Computed values

HISS gives the (010) surface of AgCuGeSe3 (space group Cc) (18.1 Å film) (remark: doubtful: it includes the strain energy of another functional's geometry) a surface energy γ of 0.3 J/m².

r2SCAN+D3(BJ) gives the (10-10) surface of ZrPdSn (space group P63/mmc) (12.1 Å film) a surface energy γ of 1.8 J/m².

GGA-PBEsol gives the hexagonal Al2GaLa2Ge(11-20) surface (space group P-6m2) (thickness t = 4.3 Å) a surface energy γ of 1.3 J/m².

MACE-MPA-0 (machine-learned potential) gives the orthorhombic Al3Cu2NiHf2Sc(0 1 0) surface (space group Amm2) (thickness t = 22.3 Å) a surface energy γ of 2.0 J/m².